DFT results

compound; space group; system; method; remark; result
Cl2O2Pb2Zn; C2/m, No. 12; freestanding sheet, 2 layers; HSE06; -; valence band maximum below the vacuum level 6.29 eV
Fe2NiGa intermetallic; F-43m, No. 216; (110) facet, 6.0 Å film; PBEsol; doubtful; spin polarization around the Fermi energy -46.51 %
AuCu; Pmma; Pd substituting for Au, 1 in 16; HSE06; -; near-Fermi-level density of states (DOS, window half-width ≈ 0.4 eV) 0.215 states/eV per atom
Ag4TeO4S; P213; Fe substituting for Ag (6-fold site), 1 in 16; PBEsol+SOC; doubtful: the moment doesn't fit the electron count, so bands are partly filled on this k-mesh; "total magnetic moment per cell 3.249 μB; largest local spin magnetic moment μ_spin 3.049 μB; maximum on-site orbital magnetic moment (absolute value) 0.129 μB"
C2Hf2NZr(11-20) surface; P3m1, No. 156; 4.9 Å film; PBEsol; -; surface energy σ 3.71 J/m2
CLaO(010) surface; C2/m, No. 12; 4.0 Å film; PBEsol; -; surface energy σ 0.79 J/m2
FeAsO4 (ferric arsenate); C2, No. 5; neutral As_Fe defect, 24-atom cell; HSE06; -; "calculated largest gap near EF 3.103 eV; calculated HOMO-LUMO energy gap ΔEHL 3.103 eV; total magnetic moment per cell 5 μB; largest local spin magnetic moment μ_spin 4.009 μB"
B19 PdTi; -; -; HSE12s; -; "near-Fermi-level density of states (DOS, window half-width ≈ 0.2 eV) 0.826 states/eV per atom; Fermi-surface average of vF 4.186 10⁵ m/s"